PBEsol run on Rh₄Sn₃Pb₅ [P4̄3m, #215] (remark: without LO-TO splitting) finished: highest optical phonon frequency at Γ = 158 cm-1